First-principles data

According to r2SCAN with spin–orbit coupling, C<sub>8</sub>H<sub>12</sub>N<sub>2</sub>S<sub>4</sub> [P2<sub>1</sub>/c, monoclinic] has a VB spin splitting of 0.00 meV, a valence-band spin-splitting strength α<sub>v</sub> of 0.00 eV Å, a conduction-band spin splitting of 0.00 meV and a CB spin-splitting coefficient α of 0.00 eV Å.
According to r2SCAN with spin–orbit coupling, KZn₂Br₅ [No. 11] has a VB spin splitting of 0.00 meV, a valence-band spin-splitting strength α<sub>v</sub> of 0.00 eV Å, a conduction-band spin splitting of 0.00 meV and a CB spin-splitting coefficient α of 0.00 eV Å.
At the r2SCAN with spin–orbit coupling level, K<sub>3</sub>CaCd<sub>2</sub>F<sub>9</sub> [P-3m1, trigonal] shows a VB spin splitting of 0.00 meV, a valence-band spin-splitting strength α<sub>v</sub> of 0.00 eV Å, a conduction-band spin splitting of 0.00 meV and a CB spin-splitting coefficient α of 0.00 eV Å.
According to r2SCAN with spin–orbit coupling, Rb<sub>2</sub>K<sub>2</sub>V<sub>2</sub>O<sub>7</sub> [C2/m, monoclinic] has a VB spin splitting of 0.00 meV, a valence-band spin-splitting strength α<sub>v</sub> of 0.00 eV Å, a conduction-band spin splitting of 0.00 meV and a CB spin-splitting coefficient α of 0.00 eV Å.
According to r2SCAN with spin–orbit coupling, Ba<sub>4</sub>TiN<sub>4</sub> [P-1, triclinic] has a VB spin splitting of 0.00 meV, a valence-band spin-splitting strength α<sub>v</sub> of 0.00 eV Å, a conduction-band spin splitting of 0.00 meV and a CB spin-splitting coefficient α of 0.00 eV Å.
According to r2SCAN with spin–orbit coupling, C<sub>6</sub>H<sub>7</sub>IO<sub>3</sub> [P2<sub>1</sub>, monoclinic] has a VB spin splitting of 27 meV, a valence-band spin-splitting strength α<sub>v</sub> of 0.22 eV Å and a conduction-band spin splitting of 1 meV.
At the r2SCAN with spin–orbit coupling level, CaAl<sub>2</sub>Se<sub>4</sub> [I422, tetragonal] shows a VB spin splitting of 11 meV and a conduction-band spin splitting of 2 meV.
According to r2SCAN with spin–orbit coupling, ScInO<sub>3</sub> [R-3, rhombohedral] has a VB spin splitting of 0.00 meV, a valence-band spin-splitting strength α<sub>v</sub> of 0.00 eV Å, a conduction-band spin splitting of 0.00 meV and a CB spin-splitting coefficient α of 0.00 eV Å.
According to r2SCAN with spin–orbit coupling, NH3SO3 [Pbca] has a VB spin splitting of 0.00 meV, a valence-band spin-splitting strength α<sub>v</sub> of 0.00 eV Å, a conduction-band spin splitting of 0.00 meV and a CB spin-splitting coefficient α of 0.00 eV Å.
According to r2SCAN with spin–orbit coupling, LiAg<sub>2</sub>AlF<sub>6</sub> [Fm-3m, cubic] has a VB spin splitting of 0.00 meV, a valence-band spin-splitting strength α<sub>v</sub> of 0.00 eV Å, a conduction-band spin splitting of 0.00 meV and a CB spin-splitting coefficient α of 0.00 eV Å.
At the r2SCAN with spin–orbit coupling level, BaCaCdAs<sub>2</sub> [Cmc2<sub>1</sub>, orthorhombic] shows a VB spin splitting of 17 meV, a valence-band spin-splitting strength α<sub>v</sub> of 0.45 eV Å and a conduction-band spin splitting of 0.00 meV.
At the r2SCAN with spin–orbit coupling level, CaC2S2O6F6 [R-3] shows a VB spin splitting of 0.00 meV, a valence-band spin-splitting strength α<sub>v</sub> of 0.00 eV Å, a conduction-band spin splitting of 0.00 meV and a CB spin-splitting coefficient α of 0.00 eV Å.
At the r2SCAN with spin–orbit coupling level, Zn<sub>2</sub>MoO<sub>4</sub>(TeO<sub>3</sub>) [P2<sub>1</sub>, monoclinic] shows a VB spin splitting of 12 meV, a conduction-band spin splitting of 11 meV and a CB spin-splitting coefficient α of 0.16 eV Å.
At the r2SCAN with spin–orbit coupling level, C<sub>10</sub>H<sub>8</sub>N<sub>2</sub>O<sub>2</sub> [C2/c, monoclinic] shows a VB spin splitting of 0.00 meV, a valence-band spin-splitting strength α<sub>v</sub> of 0.00 eV Å, a conduction-band spin splitting of 0.00 meV and a CB spin-splitting coefficient α of 0.00 eV Å.
According to r2SCAN with spin–orbit coupling, TlAlSe<sub>2</sub> [I4/mcm, tetragonal] has a VB spin splitting of 0.00 meV, a valence-band spin-splitting strength α<sub>v</sub> of 0.00 eV Å, a conduction-band spin splitting of 0.00 meV and a CB spin-splitting coefficient α of 0.00 eV Å.
At the r2SCAN with spin–orbit coupling level, TlAgMoO4 [P21/m] shows a VB spin splitting of 0.00 meV, a valence-band spin-splitting strength α<sub>v</sub> of 0.00 eV Å, a conduction-band spin splitting of 0.00 meV and a CB spin-splitting coefficient α of 0.00 eV Å.